Q: What does Eliashberg theory (on r2SCAN's linear response, with PBEsol's spin-orbit correction) give for HfNb2Cu (C2/m) (spin-orbit: if heavy)?
A: The T_c (iso. Eliashberg, r2SCAN, incl. any SOC correction) is 12.5 K, the anisotropic Migdal–Eliashberg critical temperature T_c (r²SCAN, SOC-corrected where applicable) is 13.1 K, the electron-phonon coupling constant λ is 1.17, the logarithmic moment ω_log of the Eliashberg spectral function at the r2SCAN level, after any spin-orbit correction is 13.7 meV, the Sommerfeld coefficient γ (r2SCAN, SOC-corrected where applicable) is 21.00 mJ/(mol K²) and the r2SCAN London penetration depth λ_L in the clean limit, including any SOC correction is 60 nm.

Task: estimate the Eliashberg theory (on r2SCAN's linear response, with PBEsol's spin-orbit correction) result for LuB2C2 (P4/mbm, No. 127) (spin-orbit: if heavy).
Answer: T_c (iso. Eliashberg, r2SCAN, incl. any SOC correction) 4.4 K, anisotropic Migdal–Eliashberg critical temperature T_c (r²SCAN, SOC-corrected where applicable) 4.4 K, electron-phonon coupling constant λ 0.57, ω_log 33.4 meV, Sommerfeld coefficient γ (r2SCAN, SOC-corrected where applicable) 2.94 mJ/(mol K²) and r2SCAN London penetration depth λ_L in the clean limit, including any SOC correction 47 nm

Q: What does isotropic Eliashberg theory in r2SCAN give for Zr2Nb2Zn (I4/mmm, No. 139) (spin-orbit: if heavy)?
A: The T_c (iso. Eliashberg, r2SCAN, incl. any SOC correction) is 9.5 K.

Task: estimate the isotropic Eliashberg theory in r2SCAN result for Sc8O5N (P4/mmm) (spin-orbit: if heavy).
Answer: T_c (iso. Eliashberg, r2SCAN, incl. any SOC correction) 8.6 K

Task: estimate the isotropic Eliashberg theory in r2SCAN result for YSc2Zr2N5 (R3m, No. 160).
Answer: T_c (iso. Eliashberg, r2SCAN, incl. any SOC correction) 1.3 K

Task: estimate the Eliashberg theory (on r2SCAN's linear response, with PBEsol's spin-orbit correction) result for W7N (Amm2, No. 38) (spin-orbit: if heavy).
Answer: T_c (iso. Eliashberg, r2SCAN, incl. any SOC correction) 2.2 K, anisotropic Eliashberg T_c 3.2 K, electron-phonon coupling constant λ 0.54, logarithmic moment ω_log of the Eliashberg spectral function at the r2SCAN level, after any spin-orbit correction 20.5 meV, Sommerfeld coefficient γ (r2SCAN, SOC-corrected where applicable) 13.12 mJ/(mol K²) and r2SCAN London penetration depth λ_L in the clean limit, including any SOC correction 48 nm

Q: What does Eliashberg theory (on r2SCAN's linear response, with PBEsol's spin-orbit correction) give for TaNbC2 (R-3m, No. 166) (spin-orbit: if heavy)?
A: The T_c (iso. Eliashberg, r2SCAN, incl. any SOC correction) is 12.8 K, the anisotropic Migdal–Eliashberg critical temperature T_c (r²SCAN, SOC-corrected where applicable) is 13.2 K, the electron-phonon coupling constant λ is 0.93, the logarithmic moment ω_log of the Eliashberg spectral function at the r2SCAN level, after any spin-orbit correction is 22.9 meV, the Sommerfeld coefficient γ (r2SCAN, SOC-corrected where applicable) is 5.80 mJ/(mol K²) and the r2SCAN London penetration depth λ_L in the clean limit, including any SOC correction is 38 nm.

Task: estimate the Eliashberg theory (on r2SCAN's linear response, with PBEsol's spin-orbit correction) result for VWIr6 (P-6m2, No. 187) (spin-orbit: if heavy).
Answer: T_c (iso. Eliashberg, r2SCAN, incl. any SOC correction) 0.0 K, anisotropic Migdal–Eliashberg critical temperature T_c (r²SCAN, SOC-corrected where applicable) 0.0 K, λ_ep (r2SCAN, with any SOC correction) 0.31, logarithmic moment ω_log of the Eliashberg spectral function at the r2SCAN level, after any spin-orbit correction 19.5 meV, Sommerfeld coefficient γ (r2SCAN, SOC-corrected where applicable) 11.19 mJ/(mol K²) and electron–phonon coupling constant times mean square phonon energy 133 meV²

Q: What does Eliashberg theory (on r2SCAN's linear response, with PBEsol's spin-orbit correction) give for Hf5Zr3Ti (P-62m, No. 189) (spin-orbit: if heavy)?
A: The T_c (iso. Eliashberg, r2SCAN, incl. any SOC correction) is 0.5 K, the anisotropic Migdal–Eliashberg critical temperature T_c (r²SCAN, SOC-corrected where applicable) is 0.6 K, the λ_ep (r2SCAN, with any SOC correction) is 0.45, the logarithmic moment ω_log of the Eliashberg spectral function at the r2SCAN level, after any spin-orbit correction is 13.8 meV, the Sommerfeld coefficient γ (r2SCAN, SOC-corrected where applicable) is 22.89 mJ/(mol K²) and the r2SCAN London penetration depth λ_L in the clean limit, including any SOC correction is 76 nm.

Task: estimate the isotropic Eliashberg theory in r2SCAN result for CaInSi (P3m1, No. 156) (spin-orbit: if heavy).
Answer: T_c (iso. Eliashberg, r2SCAN, incl. any SOC correction) 5.1 K

Task: estimate the isotropic Eliashberg theory in r2SCAN result for Al2B5 (C2/m, No. 12).
Answer: T_c (iso. Eliashberg, r2SCAN, incl. any SOC correction) 0.9 K

Task: estimate the isotropic Eliashberg theory in r2SCAN result for V3BN (Pnma).
Answer: T_c (iso. Eliashberg, r2SCAN, incl. any SOC correction) 4.5 K

Task: estimate the isotropic Eliashberg theory in r2SCAN result for AlB2 (I41/amd, No. 141).
Answer: T_c (iso. Eliashberg, r2SCAN, incl. any SOC correction) 0.8 K

Q: What does isotropic Eliashberg theory in r2SCAN give for Zr2Nb12N (P4mm, No. 99) (spin-orbit: if heavy)?
A: The T_c (iso. Eliashberg, r2SCAN, incl. any SOC correction) is 14.4 K.

Q: What does isotropic Eliashberg theory in r2SCAN give for NbAlB4 (P6/mmm, No. 191) (spin-orbit: if heavy)?
A: The T_c (iso. Eliashberg, r2SCAN, incl. any SOC correction) is 0.0 K.

Task: estimate the isotropic Eliashberg theory in r2SCAN result for CuTi2BSe2 (P3m1, No. 156) (spin-orbit: if heavy).
Answer: T_c (iso. Eliashberg, r2SCAN, incl. any SOC correction) 0.0 K